Computed values

Formula; Space group; System; Theory; Result
ordered GaP0.8Sb0.2 (100) surface; No. 44; 4.0 Å film; GGA-PBE; calculated Eg^dir 1.715 eV
D022 NbAl3; I4/mmm; (100) surface, 3.8 Å film; GGA-PBEsol; "mean distance to the closest neighbouring atom 2.639 angstrom; slab thickness d between the centres of the outermost atoms 1.861 angstrom; minimum atomic pair distance r_min 2.609 angstrom"